BaSr3Mg2Sb2As2 [Cm] by DFT-HSE06 → E_f -1.13 eV atom⁻¹
CrAl3Ga [R-3m] by SCAN → E_f 0.00 eV atom⁻¹